Computed values

[PBEsol+SOC] BaAuGa (space group P213): resistivity rise at 300 K = 0.34 % per K, resistivity at 77 K = 18 μΩ cm, resistivity of 8nm wire along best of three axes at 300 K = 150 μΩ cm, current weighted mean free path at 300 K = 8.1 nm, Drude lifetime at 300 K = 21 fs, electronic thermal conductivity by Wiedemann Franz at 300 K = 8.7 W/(m K)
[r²SCAN] hexagonal intermetallic HfAuGa (space group P-6m2, No. 187): resistivity rise at 300 K = 0.35 % per K, resistivity at 77 K = 11 μΩ cm, resistivity of 8nm wire along best of three axes at 300 K = 97 μΩ cm, current weighted mean free path at 300 K = 14 nm, Drude lifetime at 300 K = 16 fs, electronic thermal conductivity by Wiedemann Franz at 300 K = 14 W/(m K)
[r²SCAN] tetragonal intermetallic Sr2Ca2Mg (space group I4/mmm, No. 139): resistivity rise at 300 K = 0.35 % per K, resistivity at 77 K = 4.4 μΩ cm, resistivity of 8nm wire along best of three axes at 300 K = 35 μΩ cm, current weighted mean free path at 300 K = 8.8 nm, Drude lifetime at 300 K = 17 fs, electronic thermal conductivity by Wiedemann Franz at 300 K = 33 W/(m K)
[PBEsol+SOC] cubic titanium tantalum nitride Ti3TaN4 (space group Pm-3m, No. 221): resistivity rise at 300 K = 0.40 % per K, resistivity at 77 K = 2.1 μΩ cm, resistivity of 8nm wire along best of three axes at 300 K = 23 μΩ cm, current weighted mean free path at 300 K = 3.0 nm, Drude lifetime at 300 K = 3.5 fs, electronic thermal conductivity by Wiedemann Franz at 300 K = 38 W/(m K)
[r²SCAN] tetragonal intermetallic La2Ru5Ga9 (space group I4/mmm, No. 139): resistivity rise at 300 K = 0.36 % per K, resistivity at 77 K = 7.6 μΩ cm, resistivity of 8nm wire along best of three axes at 300 K = 85 μΩ cm, current weighted mean free path at 300 K = 8.7 nm, Drude lifetime at 300 K = 19 fs, electronic thermal conductivity by Wiedemann Franz at 300 K = 15 W/(m K)
[r²SCAN] tetragonal intermetallic Ir2ZnAl (space group P4/mmm, No. 123): resistivity rise at 300 K = 0.36 % per K, resistivity at 77 K = 0.48 μΩ cm, resistivity of 8nm wire along best of three axes at 300 K = 12 μΩ cm, current weighted mean free path at 300 K = 40 nm, Drude lifetime at 300 K = 36 fs, electronic thermal conductivity by Wiedemann Franz at 300 K = 250 W/(m K)
[PBEsol] Cu6Sn5 (space group C2/c): resistivity rise at 300 K = 0.35 % per K, resistivity at 77 K = 2.2 μΩ cm, resistivity of 8nm wire along best of three axes at 300 K = 22 μΩ cm, current weighted mean free path at 300 K = 12 nm, Drude lifetime at 300 K = 13 fs, electronic thermal conductivity by Wiedemann Franz at 300 K = 65 W/(m K)
[PBEsol+SOC] trigonal tin sesquiselenide (Sn2Se3) (space group P-3m1, No. 164): resistivity rise at 300 K = 0.34 % per K, resistivity at 77 K = 15 μΩ cm, resistivity of 8nm wire along best of three axes at 300 K = 98 μΩ cm, current weighted mean free path at 300 K = 4.0 nm, Drude lifetime at 300 K = 6.0 fs, electronic thermal conductivity by Wiedemann Franz at 300 K = 10 W/(m K)